DFT results

PBE0-D3(BJ)/SMD//B3LYP-D4 run on aqueous oxidation of the Si-Si bond of SiH2(OH)-SiH2CH3 (a cluster model of carbon-doped silicon) by H2O2, extra explicit H2O: 3, etchant: 1 mol/L, reaction type: multistep oxidation (remark: this method missed its lab check) finished: Gibbs free energy barrier at 25 °C (largest rise from the reactants or any preceding minimum) = 97.8 kJ mol⁻¹, lg(k/s⁻¹) per bond from Eyring theory at 25 °C and c(etchant) = 1 mol/L = -4.3
ωB97M-V/SMD//B3LYP-D4 run on the aqueous cleavage of the Ge-Si bond of GeH(OH)2-SiH3 (a cluster model of SiGe) by HF2⁻, 3 further explicit waters, etchant at 1 mol/L, an alternative to the lowest path found, associative path (remark: this method missed its lab check; ωB97M-V's barriers for Ge and SiGe are far above those from measured etch rates) finished: Gibbs free energy barrier at 25 °C (largest rise from the reactants or any preceding minimum) = 142.9 kJ mol⁻¹
PBE0-D3(BJ)/SMD//B3LYP-D4 run on Si–O scission (cluster: Si(CH3)(OH)2-OSi(OH)3, model for: low-k OSG, etchant: aq. HF2⁻), 3 added explicit waters, c(etchant) = 1 mol/L, along the associative path (remark: this method missed its lab check) finished: Gibbs free energy barrier at 25 °C (largest rise from the reactants or any preceding minimum) = 54.7 kJ mol⁻¹, lg(k/s⁻¹) per bond from Eyring theory at 25 °C and c(etchant) = 1 mol/L = 3.2
ωB97M-V/C-PCM//B3LYP-D4 run on HF-mediated Ge–O bond scission in the GeO2 model cluster Ge(OGeH3)(OH)2-OGeH3 in water, 3 added explicit waters, c(etchant) = 1 mol/L, along the associative path (remark: this method missed its lab check) finished: Gibbs free energy barrier at 25 °C (largest rise from the reactants or any preceding minimum) = 46.5 kJ mol⁻¹, lg(k/s⁻¹) per bond from Eyring theory at 25 °C and c(etchant) = 1 mol/L = 4.6
PBE0-D3(BJ)/SMD//B3LYP-D4 run on Si–O bond cleavage in Si(OSiH3)F2-OSiH3 (SiO2 cluster model) by two HF molecules in aqueous solution, 3 additional explicit water molecules, 1 M preassociated etchant, alternative associative pathway, not the lowest path found (remark: this method missed its lab check) finished: Gibbs free energy barrier at 25 °C (largest rise from the reactants or any preceding minimum) = 60.1 kJ mol⁻¹
r²SCAN-D4/SMD//B3LYP-D4 run on the aqueous cleavage of the Si-O bond of SiF3-OAs(OH)2 (a cluster model of arsenic-doped oxide) by HF2⁻, 3 further explicit waters, etchant at 1 mol/L, associative path (remark: this method missed its lab check) finished: Gibbs free energy barrier at 25 °C (largest rise from the reactants or any preceding minimum) = 23.3 kJ mol⁻¹, lg(k/s⁻¹) per bond from Eyring theory at 25 °C and c(etchant) = 1 mol/L = 8.7
ωB97M-V/C-PCM//B3LYP-D4 run on the aqueous cleavage of the Hf-O bond of Hf(OH)3-OHf(OH)3 (a cluster model of HfO2) by NH2OH (by its O), 3 further explicit waters, etchant at 1 mol/L, a path on which the metal first binds the new group (remark: this method missed its lab check; the metal has fewer neighbors than in many solids, so may react far more easily than its film; the metal may hold too few waters; ωB97M-V's barriers on metals are below measured ones; forms with a further bridge, which can be much lower, were left out) finished: largest free energy barrier at 25 °C measured from the reactants or any preceding on- or off-pathway minimum = 93.8 kJ mol⁻¹, lg(k/s⁻¹) per bond from Eyring theory at 25 °C and c(etchant) = 1 mol/L = -3.6
PBE0-D3(BJ)/SMD//B3LYP-D4 run on aqueous reaction of H3PO4 with Si(NH2)2(OH)–NH2 (a molecular model of silicon nitride) to cleave the Si–N linkage, 3 added explicit waters, c(etchant) = 1 mol/L, along the associative path (remark: this method missed its lab check; ωB97M-V's Si-N barriers are far below those from measured etch rates) finished: Gibbs free energy barrier at 25 °C (largest rise from the reactants or any preceding minimum) = 44.3 kJ mol⁻¹, lg(k/s⁻¹) per bond from Eyring theory at 25 °C and c(etchant) = 1 mol/L = 5.0